Simulation summary

α-cristobalite SiO2(101) with 4.9 single Si-OH groups per nm², reaction O-Cr(acac)2* + H2O → O-Cr(OH)(acac)* + Hacac (co-reactant's ligand exchange; following O-H* + Cr(acac)3 → O-Cr(acac)2* + Hacac; the grafted Cr is bonded to one O and one OH of the surface), slab model with a 1.63 nm² lateral cell | rev-vdW-DF2//r2SCAN+rVV10 (remark: r2SCAN+rVV10 missed its lab check on barriers; a lower path may exist; the saddle may be that of another motion) | activation barrier (from the adsorbed state) 1.11 eV | transition-state energy (relative to the separated reactants) 0.30 eV | reverse barrier (from the adsorbed products) 0.07 eV